Calculated properties

a-InGaZnO₄ (6.9 OH/nm²), Si atom (in ClH2OSi; bonded to H, O and Cl, and to O of the surface) of the adsorbed product of the step O-SiHCl2* + H2O → O-SiHCl(OH)* + HCl (earlier: SiHCl3 binds at O-H and loses Cl as HCl), adsorbed at an areal density of 0.86/nm² by HSE06 ΔSCF on r2SCAN+rVV10 geometries (remark: its lab check passed, but had no case like this; one small patch, and a learned potential made the glass; the surface is metastable, as it has a lower form; the product may have lower forms) → core-level Si 2p3/2 binding energy (from the vacuum level of the adsorbate-free surface, calibrated to one measured line) 106.96 eV
amorphous 2:1:1 indium-gallium-zinc oxide, metal with a share of the trapped electrons at an O vacancy holding one H (charge -1; with two electrons trapped on metals) by LAK on r2SCAN geometries (remark: such values missed their lab check; a learned potential made the glass; most sites may ionize in a larger cell; some sites aren't minima in HSE06; some sites include a lasting rearrangement of the glass; most sites are probably less stable than at charge +1) → size of the quadrupole coupling C_Q of ⁶⁷Zn (mean over 5 sites where that is Zn) 27.3 MHz, size of the quadrupole coupling C_Q of ⁶⁷Zn (lowest of 5 sites where that is Zn) 17.4 MHz, size of the quadrupole coupling C_Q of ⁶⁷Zn (highest of 5 sites where that is Zn) 43.4 MHz, scatter (1σ) of the size of the quadrupole coupling C_Q of ⁶⁷Zn (over 5 sites where that is Zn) 9.8 MHz, size of the quadrupole coupling C_Q of ⁷¹Ga (mean over 21 sites where that is Ga) 22.1 MHz, size of the quadrupole coupling C_Q of ⁷¹Ga (lowest of 21 sites where that is Ga) 8.9 MHz
intermediate in the aqueous cleavage of the Si-Si bond of SiH(SiH3)(OH)-SiH3 (a cluster model of silicon) by HF2⁻ with NH4⁺, 3 further explicit waters, etchant at 1 mol/L, its parts already together, associative path; at this point: adduct by B3LYP-D4/C-PCM → Si-Si distance (bond to the leaving group) 2.352 Å, Si-F distance (new bond) 1.844 Å, angle between the new bond and the bond to the leaving group 88 degrees
an extra Sn atom in hydrogenated amorphous silicon carbide (SiC:H) with 42% H, charge 0, mean over cells by r2SCAN+rVV10 on r2SCAN geometries (remark: not checked against measurements; the glass is a bond-switching model; a lower path may be missing) → barrier to migrate 10 Å from its lowest site 2.74 eV
V_O–N complex near the a-Al₂O₃/β-Ga₂O₃(2̄01) interface, 0.7 Å from interface 2 on the amorphous Al₂O₃ side by HSE06 (remark: one site in one model; this method missed its lab check) → isotropic N-14 hyperfine coupling of the atom with the most spin (charge state 0) 27.6 MHz
rutile TiO2 (P42/mnm), F on O's site next to Mg on Ti's site, charge 0, spin 1/2, about C1 symmetry, nucleus: O with 3 Ti at 1.93 to 2.00 Å, 2.71 Å from the atom with the most spin, mean of 2 alike by DD-PBE0 on HSE06 geometries (remark: this charge is never the stable one) → isotropic ¹⁷O hyperfine coupling a -3.33 MHz, axial ¹⁷O hyperfine coupling b (A∥ = a + 2b) -4.91 MHz, quadrupole coupling eQVzz/h of ¹⁷O 1.34 MHz, net spin on the atom (in its Voronoi cell) 0.027 electrons
amorphous Ga-Zn oxide (Ga:Zn = 5:1), Ga atom (bonded to 4 O at 1.81 to 2.02 Å), defect-free, quenched sample 8 by LAK on r2SCAN geometries (remark: such values missed their lab check; a learned potential made the glass) → quadrupole coupling C_Q of ⁷¹Ga 39.2 MHz
otherwise clean Ge(111)-2x2 adatom structure, reaction I* + H* → HI(g) (recombinative desorption) at an adatom and the nearest rest atom (Ge-I and Sn-H), surface supercell of 1.66 nm² by RPBE//r2SCAN+rVV10 (remark: r2SCAN+rVV10 missed its lab check on barriers; the saddle may be that of another motion) → activation barrier 0.83 eV, reverse barrier (from the adsorbed products) -0.06 eV, overall barrier (largest rise from any state to a later one, desorption included) 0.89 eV
amorphous In-Ga oxide (In:Ga = 3:1), O atom (bonded to 3 In and 1 Ga; 2.66 Å from the defect) at an O vacancy holding one H (charge +1; as H on metal; the missing O was bonded to 2 In and 2 Ga; nearest metals Ga at 1.9 Å, In at 2.3 Å, Ga at 2.4 Å, In at 2.5 Å and Ga at 3.4 Å) by LAK on r2SCAN geometries (remark: such values missed their lab check; a learned potential made the glass; the structure isn't a minimum in HSE06; includes a lasting rearrangement of the glass) → quadrupole coupling C_Q of ¹⁷O -3.88 MHz
AlH(CH₃)₂(ads) → Al(CH₃)₂(ads) + H(ads) on Al-terminated RuAl(100), CH₃-precovered at 6.5 nm⁻², A = 1.07 nm² by r2SCAN+rVV10//rev-vdW-DF2 (remark: the same calculation in rev-vdW-DF2 missed its lab check on clean surfaces' barriers; the barrier may be too high, as the path starts above the reactants' lowest state; the layer rearranges into a higher form than its reference, and a lower one may exist) → activation barrier from the adsorbed reactant 1.56 eV, energy of the transition state relative to the gas-phase reactant -0.03 eV, energy of the transition state less that on the clean surface, both relative to the gas 0.93 eV
tetragonal (P42/nmc) ZrO2 with Tb on 12.5% of the cation sites and compensating vacancies on 3.12% of the O sites, stress-free, one quasi-random Zr28Tb4O62 cell by r²SCAN (remark: not checked against measurements; the tetragonal cell is distorted, and is tetragonal only on average) → shortest edge of the pseudocubic cell 5.148 Å, middle edge of the pseudocubic cell 5.149 Å, longest edge of the pseudocubic cell 5.181 Å
α-cristobalite SiO2(101) with 4.9 single silanols per nm², band of the bend of OH bonded to Ga (2 modes per cell) at the reacting site before the step Ga-O-H* + HfCl4 → Ga-O-HfCl3* + HCl (earlier: GaMe3 binds at O-H and loses Me as CH4, then H2O replaces the grafted group's Me with OH, releasing CH4 (twice)), 1.6 nm² cell by PBEsol (remark: not checked against measurements; another conformer than in r2SCAN+rVV10) → infrared intensity (per cell, field normal to the surface) 4.3 km/mol
oxygen interstitial near the heterointerface of an amorphous HfO₂ film on amorphous SiO₂, d = 5.0 Å into a-SiO₂ (interface 1), coordination 1 O + 1 Si for charge 0 and 2 Si for charge -2 by HSE06 (remark: one site in one model; a metastable level; this method missed its lab check) → transition level above valence band of amorphous HfO2 (0/-1) 3.53 eV, transition level below conduction band of amorphous HfO2 (0/-1) 2.02 eV, transition level above valence band of amorphous SiO2 (0/-1) 4.30 eV, transition level below conduction band of amorphous SiO2 (0/-1) 3.17 eV, transition level above valence band of amorphous HfO2 (-1/-2) 3.50 eV, transition level below conduction band of amorphous HfO2 (-1/-2) 2.05 eV
amorphous In-Ga-O with In:Ga = 2:1, Ga atom (neighbours O at 1.84, 1.86, 1.87 and 2.18 Å; H at 2.05 Å; nearest metal Ga at 2.89 Å; 1.92 Å from the defect) at an O vacancy holding one H (charge 0; as H on metal; the missing O was bonded to 2 In and 2 Ga; nearest metals Ga at 1.9 Å, Ga at 2.1 Å, In at 2.2 Å, In at 2.6 Å and Ga at 3.4 Å) by LAK on r2SCAN geometries (remark: not checked against measurements; a learned potential made the glass; the structure isn't a minimum in HSE06; it may ionize in a larger cell; the isotropic part lacks core polarization; this form is never the stable one in HSE06) → isotropic ⁶⁹Ga hyperfine coupling 276 MHz, principal ⁶⁹Ga hyperfine value (smallest in size) 258 MHz, principal ⁶⁹Ga hyperfine value (middle in size) 259 MHz, principal ⁶⁹Ga hyperfine value (largest in size) 311 MHz
step WCl₆* + Si* → WCl₅* + SiCl* on Si-terminated tetragonal WSi₂(112) at a pre-existing Si coverage of 14.5 per nm², A = 1.24 nm² by RPBE//rev-vdW-DF2 (remark: this method puts whole depositions too far uphill; the layer rearranges into a lower form than its reference; an adsorbed state may be short-lived; the surface itself rearranges; the search may have missed a lower arrangement of the layer) → reaction energy (each species adsorbed separately) -0.97 eV
cuprite cuprous oxide, chlorine-for-oxygen substitution paired with the hydrogen interstitial, charge -2, C1 symmetry, local vibrational mode: the highest of 3, mainly a stretch of Cu-H by PBEsol at r2SCAN's lattice (remark: the structure may be metastable in r2SCAN) → harmonic wavenumber 1575 cm-1